Calculations on the (100) surface of Nb2Ti3C5 [C2/m] (17.8 Å film) with LDA yield an average DOS within approximately ±0.2 eV of the Fermi level of 0.328 states/eV per atom.
With WC, we obtain for the (10-10) surface of NbAu2 [P6/mmm] (12.0 Å film) an average DOS within approximately ±0.2 eV of the Fermi level of 0.867 states/eV per atom.
With HSE, we obtain for VWSi4 [P4/mmm] an average DOS within approximately ±0.2 eV of the Fermi level of 0.204 states/eV per atom.
Calculations on SrNi2Ge2(101) [I4/mmm] (film 7.6 angstroms in thickness) with r²SCAN+rVV10 yield an average DOS within approximately ±0.2 eV of the Fermi level of 0.566 states/eV per atom.
Calculations on the (110) surface of NbWMo2 [F-43m] (4.5 Å film) with r²SCAN yield an average DOS within approximately ±0.2 eV of the Fermi level of 0.968 states/eV per atom.
With r²SCAN, we obtain for YNbSi(100) [P4/nmm] (film 5.9 angstroms in thickness) an average DOS within approximately ±0.2 eV of the Fermi level of 1.125 states/eV per atom.
With r²SCAN, we obtain for La3Ag2Zn(101) [P4/mmm] (film 10.6 angstroms in thickness) (remark: doubtful) an average DOS within approximately ±0.2 eV of the Fermi level of 1.038 states/eV per atom.
Calculations on Y2ZnSn(010) [P21/m] (film 8.4 angstroms in thickness) with HSE yield an average DOS within approximately ±0.2 eV of the Fermi level of 0.695 states/eV per atom.
Calculations on Hf2ZrRhAu2Al3 [Amm2] with r²SCAN+SOC yield an average DOS within approximately ±0.2 eV of the Fermi level of 0.447 states/eV per atom.
Calculations on Ta8Sn(100) [I4/mmm] (film 9.8 angstroms in thickness) with HSE yield an average DOS within approximately ±0.2 eV of the Fermi level of 0.703 states/eV per atom.
Calculations on AuGeP2(110) [I-42d] (film 9.8 angstroms in thickness) with optB88-vdW yield an average DOS within approximately ±0.2 eV of the Fermi level of 0.295 states/eV per atom.
Calculations on Mg3RhPt2(10-10) [P-3m1] (film 7.6 angstroms in thickness) with LDA yield an average DOS within approximately ±0.2 eV of the Fermi level of 0.467 states/eV per atom.
With r²SCAN, we obtain for Zr2WGe2(100) [P4/mbm] (film 6.8 angstroms in thickness) an average DOS within approximately ±0.2 eV of the Fermi level of 0.868 states/eV per atom.
With SG4, we obtain for a (100) film of LuZnSn2 (≈8 Å thick, Lu → Y substitution at the outermost Lu sites) an average DOS within approximately ±0.2 eV of the Fermi level of 0.593 states/eV per atom.
Calculations on Al2B3As3Sb2(010) [Imm2] (film 5.6 angstroms in thickness) with r²SCAN (remark: doubtful: the cells may differ in a second way, such as a distortion that only some of them made, so their differences needn't come from the stated change) yield an average DOS within approximately ±0.2 eV of the Fermi level of 0.306 states/eV per atom.
Calculations on Co3Si(010) [Cmcm] (film 11.0 angstroms in thickness) with BLYP yield an average DOS within approximately ±0.2 eV of the Fermi level of 1.072 states/eV per atom, a DOS spin polarization near EF of -44.87 % and a largest local magnetic moment (spin contribution) of 1.739 μB.
Calculations on Ti2Mo2Ru(110) [I4/mmm] (film 6.5 angstroms in thickness) with r²SCAN+D3(BJ)-ATM yield an average DOS within approximately ±0.2 eV of the Fermi level of 0.809 states/eV per atom.
With rMS-RPBEl, we obtain for a (101) film of Ca2LaAu2 (thickness ≈ 8 Å, indices referred to the ordered cell, Ba substituted for the outermost Ca) an average DOS within approximately ±0.2 eV of the Fermi level of 0.873 states/eV per atom.
Calculations on BaBi5 [Immm] with GGA-PBEsol (remark: doubtful: it relaxed to a cell whose proportions differ from the given one's by over 8%) yield an average DOS within approximately ±0.2 eV of the Fermi level of 0.628 states/eV per atom, a Voigt–Reuss–Hill shear modulus of 13.35 GPa, a Young's modulus (Voigt–Reuss–Hill average) of 35.93 GPa, a polycrystalline Poisson's ratio ν (Hill average) of 0.346, a vL (polycrystal) of 2.398 km s⁻¹ and a S-wave velocity of the polycrystalline material of 1.165 km s⁻¹.
With r²SCAN, we obtain for Ta5Pt(010) [Cmmm] (film 13.5 angstroms in thickness) an average DOS within approximately ±0.2 eV of the Fermi level of 0.972 states/eV per atom.
Calculations on TaWGe [P-62m] with HSE12 yield an average DOS within approximately ±0.2 eV of the Fermi level of 0.208 states/eV per atom.
With LDA, we obtain for a sheet of Hf5Se6Te4 [Cm] (2 monolayers) an average DOS within approximately ±0.2 eV of the Fermi level of 0.135 states/eV per atom.
With LDA, we obtain for LaAgAl4Ge2(10-10) [R-3m] (film 6.1 angstroms in thickness) (remark: doubtful) an average DOS within approximately ±0.2 eV of the Fermi level of 0.331 states/eV per atom.
Calculations on Ba6O5F(010) [C2/m] (film 5.8 angstroms in thickness) with r²SCAN+D3(BJ) yield an average DOS within approximately ±0.2 eV of the Fermi level of 0.349 states/eV per atom.